Simulation summary

Formula	System	Functional	Remark	Result
Ba-substituted perovskite SrHfO₃ (6 Ba on Sr sites per 8 formula units)	one quasi-random cell, stress-free, space group Pmma, pseudocubic axes a ≤ b ≤ c, single domain at 0 K and fixed strain	DFT (LDA)	the same calculation in r2SCAN+rVV10 missed its lab check; its symmetry isn't settled	average static dielectric constant 38.5; static dielectric constant along a 40.7; static dielectric tensor component ε_bb 41.5; static permittivity parallel to the c axis 33.4
perovskite SrTiO3 with 4 Ca for Sr in 8 formula units	one quasi-random cell, (001) film clamped to the lattice of SrMoO3, space group Pm, pseudocubic axes a ≤ b, single domain at 0 K and fixed strain	DFT (LDA)	the same calculation in r2SCAN+rVV10 missed its lab check; the perovskite cell's tilts and polarity may come from its cation order; for one orientation of the dopants; the cell is polar, so this may be a frozen ferroelectric's response; omits the quantum motion that keeps real SrTiO3 non-polar	average static dielectric constant 52.5; static ε_r perpendicular to the film surface 52.1; static dielectric constant along a 32.0; static dielectric tensor component ε_bb 73.4; static permittivity parallel to the c axis 52.1
HfO₂:Ti (6.25 cat%) in the monoclinic P21/c phase	Hf₃₀Ti₂O₆₄ SQS supercell, one configuration, matched to the polar phase's (001) plane at +1% biaxial strain, own lowest-energy orientation	DFT (LDA)	not checked against measurements	tr(ε^S)/3 (static, relative) 19.2; zero-frequency out-of-plane permittivity, strain-clamped, with the long axis along the film normal and an in-plane twofold axis 15.5; average high-frequency dielectric constant ε_∞ 5.15; lowest principal static dielectric constant at constant strain 15.1; ε_2^S (static, ε_1^S ≤ ε_2^S ≤ ε_3^S, principal values) 20.7; largest principal static dielectric constant at fixed strain 21.8
polar orthorhombic (Pca21) ZrO₂ with Ti on 12.5% of the cation sites	(001) film, -2% biaxial strain, one Zr₂₈Ti₄O₆₄ SQS	DFT (r2SCAN)	not checked against measurements	tr(ε^S)/3 (static, relative) 28.9; static dielectric constant normal to the film at fixed strain 33.4; average high-frequency dielectric constant ε_∞ 5.28; static k value along the long a-axis at fixed strain 23.9; low-frequency dielectric constant along [010], clamped cell 29.4; static relative permittivity ε_r along the polar c-axis at constant strain 33.4
m-Hf₀.₅Zr₀.₅O₂ (space group P21/c) with substitutional La at 6.25% and Si at 3.12% of cation sites plus charge-compensating vacancies at 1.56% of O sites	0 GPa, Zr₁₅Hf₁₄La₂SiO₆₃ quasirandom supercell, single configuration	hybrid DFT (HSE06)	-	tr(ε^S)/3 (static, relative) 19.0; lowest principal static dielectric constant at constant strain 16.1; ε_2^S (static, ε_1^S ≤ ε_2^S ≤ ε_3^S, principal values) 19.5; largest principal static dielectric constant at fixed strain 21.5
anatase TiO2 with 2 Al for Ti and 1 O vacancy in 8 formula units	lowest arrangement found, (001) film at 0% biaxial strain, space group P-1, the ideal anatase cell's axes a ≤ b, single domain at 0 K and fixed strain	r2SCAN+rVV10 with PBEsol's Born charges and ε∞	this method missed its lab check; the anatase cell is partly reconstructed	average static dielectric constant 18.4; static ε_r perpendicular to the film surface 18.2; static dielectric constant along a 15.8; static dielectric tensor component ε_bb 21.2; static permittivity parallel to the c axis 18.2
tetragonal HfO₂:Ti (P42/nmc, Ti at 9.38% of cations)	0 GPa, Hf₂₉Ti₃O₆₄ quasirandom supercell, single configuration	DFT-PBEsol	the same calculation in r2SCAN+rVV10 missed its lab check; the tetragonal cell is distorted, and is tetragonal only on average; the cell is held, and may deform if free; linear only in small fields	tr(ε^S)/3 (static, relative) 48.0; lowest principal static dielectric constant at constant strain 19.7; ε_2^S (static, ε_1^S ≤ ε_2^S ≤ ε_3^S, principal values) 55.3; largest principal static dielectric constant at fixed strain 68.8
HfO₂ (polar orthorhombic Pca2₁) doped with La on 6.25% of the cation sublattice and charge-balanced by vacancies on 1.56% of O sites	(001) film, +3% biaxial strain, one Hf₃₀La₂O₆₃ SQS	DFT (LDA)	not checked against measurements	tr(ε^S)/3 (static, relative) 25.8; static dielectric constant normal to the film at fixed strain 25.9; average high-frequency dielectric constant ε_∞ 5.11; static k value along the long a-axis at fixed strain 22.0; low-frequency dielectric constant along [010], clamped cell 29.6; static relative permittivity ε_r along the polar c-axis at constant strain 25.9
tetragonal (P42/nmc) HfO2 with Yb on 12.5% of the cation sites and compensating vacancies on 3.12% of the O sites	stress-free, one quasi-random Hf28Yb4O62 cell	DFT (r2SCAN)	the same calculation in r2SCAN+rVV10 missed its lab check; the tetragonal cell is distorted, and is tetragonal only on average; the cell is held, and may deform if free; nearer to cubic than to tetragonal	tr(ε^S)/3 (static, relative) 26.3; lowest principal static dielectric constant at constant strain 24.4; ε_2^S (static, ε_1^S ≤ ε_2^S ≤ ε_3^S, principal values) 25.6; largest principal static dielectric constant at fixed strain 29.0
Al-substituted m-phase HfO₂ (P21/c) with an Al cation fraction of 6.25% and a compensating O-vacancy fraction of 1.56%	Hf₃₀Al₂O₆₃ SQS supercell, one configuration, matched to the polar phase's (111) plane at +1% biaxial strain, own lowest-energy orientation	DFT-PBEsol	not checked against measurements; the monoclinic phase is strongly distorted	tr(ε^S)/3 (static, relative) 28.0; strain-clamped static permittivity along the film normal, long axis at ~55° and twofold axis at ~55° to the normal, normal within its acute angle 22.3; average high-frequency dielectric constant ε_∞ 4.83; lowest principal static dielectric constant at constant strain 17.2; ε_2^S (static, ε_1^S ≤ ε_2^S ≤ ε_3^S, principal values) 25.2; largest principal static dielectric constant at fixed strain 41.6
strontium-doped tetragonal Hf₀.₅Zr₀.₅O₂ (space group P42/nmc) with Sr on 3.12% of its cation sites and compensating vacancies on 1.56% of its O sites	Zr₁₆Hf₁₅SrO₆₃ SQS supercell, one configuration, matched to the polar phase's (111) plane at 0% biaxial strain, own lowest-energy orientation	DFT (LDA)	the same calculation in r2SCAN+rVV10 missed its lab check	tr(ε^S)/3 (static, relative) 42.5; clamped static out-of-plane κ for a fourfold axis about 55° to the film normal 44.1; lowest principal static dielectric constant at constant strain 21.7; ε_2^S (static, ε_1^S ≤ ε_2^S ≤ ε_3^S, principal values) 50.2; largest principal static dielectric constant at fixed strain 55.5
Mg-substituted m-phase Hf₀.₅Zr₀.₅O₂ (P21/c) with a Mg cation fraction of 6.25% and a compensating O-vacancy fraction of 3.12%	0 GPa, Hf₁₅Zr₁₅Mg₂O₆₂ quasirandom supercell, single configuration	r2SCAN+rVV10	-	tr(ε^S)/3 (static, relative) 17.6; lowest principal static dielectric constant at constant strain 15.3; ε_2^S (static, ε_1^S ≤ ε_2^S ≤ ε_3^S, principal values) 18.3; largest principal static dielectric constant at fixed strain 19.3
ZrO₂ (polar orthorhombic Pca2₁) doped with Bi on 12.5% of the cation sublattice and charge-balanced by vacancies on 3.12% of O sites	0 GPa, Zr₂₈Bi₄O₆₂ quasirandom supercell, single configuration	DFT (r2SCAN)	-	tr(ε^S)/3 (static, relative) 29.3; static k value along the long a-axis at fixed strain 24.0; low-frequency dielectric constant along [010], clamped cell 30.1; static relative permittivity ε_r along the polar c-axis at constant strain 33.8
yttrium-doped tetragonal ZrO₂ (space group P42/nmc) with Y on 12.5% of its cation sites and compensating vacancies on 3.12% of its O sites	Zr₂₈Y₄O₆₂ SQS supercell, one configuration, matched to the polar phase's (001) plane at +2% biaxial strain, own lowest-energy orientation	DFT (r2SCAN)	the same calculation in r2SCAN+rVV10 missed its lab check; the tetragonal cell is distorted, and is tetragonal only on average	tr(ε^S)/3 (static, relative) 30.8; strain-clamped static relative permittivity normal to the film, fourfold axis perpendicular to the film normal 34.0; lowest principal static dielectric constant at constant strain 22.0; ε_2^S (static, ε_1^S ≤ ε_2^S ≤ ε_3^S, principal values) 33.9; largest principal static dielectric constant at fixed strain 36.6
t-phase ZrO₂ (P42/nmc) doped with 6.25% Sc (cation-site basis) and 3.12% F (anion-site basis)	0 GPa, Zr₃₀Sc₂O₆₂F₂ quasirandom supercell, single configuration	hybrid DFT (HSE06)	the same calculation in r2SCAN+rVV10 missed its lab check	tr(ε^S)/3 (static, relative) 52.1; lowest principal static dielectric constant at constant strain 18.6; ε_2^S (static, ε_1^S ≤ ε_2^S ≤ ε_3^S, principal values) 66.3; largest principal static dielectric constant at fixed strain 71.2
ZrO₂ (polar orthorhombic Pca2₁) doped with Fe on 6.25% of the cation sublattice and charge-balanced by vacancies on 1.56% of O sites	0 GPa, Zr₃₀Fe₂O₆₃ quasirandom supercell, single configuration	DFT (LDA)	-	tr(ε^S)/3 (static, relative) 26.6; static k value along the long a-axis at fixed strain 22.2; low-frequency dielectric constant along [010], clamped cell 27.7; static relative permittivity ε_r along the polar c-axis at constant strain 30.0